DFT results

DFT (r2SCAN) gives ZnCO3 (zinc(II) carbonate) (Pnma, #62) (temperature: 300 K) a size of cubic forces relative to harmonic forces in per cent for classical thermal motion of 13, a % of heat-carrying phonon scattering from 4ph processes of 8 and a percentage contribution of tunneling to thermal conductivity of 14. r2SCAN+U+rVV10 gives (VO)2F4·3H2O (C2/c, #15) a max. phonon frequency of 3552 1/cm, a highest zone-center longitudinal optical phonon frequency of 3552 1/cm, a DOS-weighted average phonon frequency ωav of 831 1/cm, a Debye temperature from the first moment of the phonon density of states of 1594 K, a largest phonon band gap of 1347 1/cm and a vibrational zero-point energy of 154.5 meV/atom. HSE06 + SOC predicts that p-type carriers in AgZnPS4 (I-4, #82) has a thermoelectric power at room temperature and a carrier density of 1e+18 cm⁻³ of 578 μV K⁻¹, a thermoelectric power at room temperature and a carrier density of 1e+19 cm⁻³ of 381 μV K⁻¹, a thermoelectric power at room temperature and a carrier density of 1e+20 cm⁻³ of 198 μV K⁻¹ and a thermoelectric power at room temperature and a carrier density of 1e+21 cm⁻³ of 89 μV K⁻¹. r2SCAN + SOC gives Sr2C3 (Fdd2, #43) (remark: The undoped crystal's own electrons and holes change the coefficient by 10 μV/K or more up to 10¹⁸ per cm³ at 900 K, and the second set's often at heavier doping and lower temperature too. Those values hang on the gap, and on giving electrons and holes the same relaxation time. r2SCAN usually makes a gap too narrow. HSE06 gives these bands a gap of 1.70 eV) an undoped thermopower at 900 K with ∇T along a of -306 μV K⁻¹, an intrinsic Seebeck coefficient along the b axis at 900 K of -465 μV K⁻¹ and a thermopower S (undoped, c direction, 900 K) of 118 μV K⁻¹. DFT (r2SCAN) gives Ce2(CN2)N2 (P-3m1, #164) an rms atomic displacement of cerium per Cartesian direction at 298 K of 0.069 Å, an rms atomic displacement of carbon per Cartesian direction at 298 K of 0.091 Å and an rms atomic displacement of nitrogen per Cartesian direction at 298 K of 0.097 Å. DFT (r2SCAN) predicts that Sc3TaO7 (Cmcm) has a mean atomic volume of 11 Å^3/atom. r2SCAN + SOC gives electrons in BaSr2GaO4F (I4/mcm) a maximum power factor divided by relaxation time at room temperature of 2.6 ×10¹⁰ W/(m K² s), a maximum power factor divided by relaxation time at 600 K of 7.2 ×10¹⁰ W/(m K² s) and a maximum power factor divided by relaxation time at 900 K of 13 ×10¹⁰ W/(m K² s). r2SCAN+rVV10 predicts that BaBi2O4 (C2/m, #12) (temperature: 300 K) has a κph of 2.4 W/m·K, a κ_lat without phonon-isotope scattering of 2.4 W/m·K, a lattice thermal conductivity at a grain size of 100 nm of 2.0 W/m·K, a phonon thermal diffusivity of 1.3 mm²/s, a volumetric heat capacity at constant volume of 1.88 MJ/(m³ K) and an anharmonic phonon linewidth as a percentage of phonon frequency (weighted by heat capacity) of 3.7.